Computed values

Al–N bond cleavage in Al(NH2)2(NH3)-NHAl(NH2)2(NH3) (a cluster model of AlN) by F⁻ in aqueous solution, 3 additional explicit waters, etchant concentration 1 mol/L, via initial coordination of the entering group to the metal by ωB97M-V/C-PCM//B3LYP-D4 (remark: this method missed its lab check; the change with temperature is unreliable; the metal has fewer neighbors than in many solids, so may react far more easily than its film; the metal may hold too few waters; ωB97M-V's barriers on metals are below measured ones; forms with a further bridge, which can be much lower, were left out) -> log₁₀(k_TST/s⁻¹) per bond (80 °C, [etchant] = 1 M) 3.0
splitting of surface-bound H2O into surface-bound OH and H on the ruthenium (0001) surface already carrying 1.9 cyclopentadienyl ligands per square nanometer, periodic surface cell of 1.59 square nanometres by rev-vdW-DF2 (remark: this method missed its lab check on clean surfaces' barriers; any barrier to entering the layer is left out) -> E_a,app (from the gas-phase reactant) 0.11 eV
adsorbed Fe cluster of size n = 4 on Ag(111), most stable isomer lying flat on the surface by r²SCAN+rVV10 -> shortest Fe-Fe distance in the cluster 2.32 Å, shortest bond length to surface Ag 2.59 Å, cluster net charge from Bader analysis 0.81 e, Σm_Hirshfeld over the cluster atoms (spin only) 13.1 μB, cluster–support adhesion energy, E_adh (gas-phase cluster fixed in the adsorbed geometry as reference, positive for binding) 5.91 eV
4H-SiC, pair made of a Sc-for-Si substitution and a B-for-C substitution, 4H polytype, charge -1, spin 1/2, on the hexagonal site of C and the quasi-cubic site of Si, about Cs symmetry, nucleus: B with 3 Si at 1.90 to 1.91 Å and 1 Sc at 2.15 Å, part of the defect and with the most spin by HSE06 -> C_Q(¹¹B) 2.03 MHz, η_EFG 0.07, ∫(ρ↑ − ρ↓) dV over the atom's Voronoi cell 0.552 electrons, PAW-sphere s spin population of the atom 0.021 electrons, net p-electron spin within the atom's projector augmented-wave sphere 0.296 electrons
gaseous CrO(NH2NH)(OH)Cl2 by r²SCAN-D4//ωB97X-D3(BJ) (remark: spin-contaminated; hybrids probably favor this open-shell state too much) -> spin-state energy of the triplet with respect to the singlet 1.5 kJ mol⁻¹
Tb-doped m-HfO2 (P21/c), 18.8 cat% Tb, with 4.69% compensating O vacancies, no applied stress, one SQS realization with cell contents Hf26Tb6O61 by HSE06 (remark: not checked against measurements; 4f levels left out) -> theoretical bandgap energy (counting any defect levels) 5.4 eV
MoSi2 (molybdenum silicide) (No. 139), Cr impurity, chemical potentials bounded by the elemental phases or spontaneous vacancy formation, competing compounds not considered by RPBE on r²SCAN geometries (remark: the same calculation in r2SCAN missed its lab check; may not be converged with the cell's size; this route is in doubt) -> equilibrium activation energy for diffusion by the Mo vacancy mechanism, relative to its most stable site (Mo-rich limit) 9.40 eV, equilibrium activation energy Q for diffusion via Mo vacancies in the Si-rich limit, measured from its lowest-energy site 8.02 eV
AbC/AbC-stacked PtSSe over HfS2 (S, Pt and Se planes from the bottom up), sites labeled bottom to top, uppercase for anions and lowercase for cations, strained to the same lattice parameter by r²SCAN+rVV10 (remark: not checked against measurements) -> VBM energy at 0.25 of the way from Γ to K, with the vacuum level above the slab set to zero -5.666 eV, fraction of the VBM state localized on layer 1 from the bottom 18 %, fraction of the VBM state localized on layer 2 from the bottom 82 %, E_CBM at M w.r.t. the vacuum above the top surface -4.537 eV, fraction of the CBM state localized on layer 1 from the bottom 99 %, fraction of the CBM state localized on layer 2 from the bottom 1 %